[rev-vdW-DF2] CCH2CH2CHCHCH2CH2CH ring adsorbed on Ru(0001): shortest C-Ru distance (adsorbate C, surface Ru) = 2.03 Å, shortest H-Ru distance (adsorbate H, surface Ru) = 1.86 Å, longest carbon-carbon bond length in the adsorbate = 1.54 Å, d_max(C-H) within the adsorbate = 1.18 Å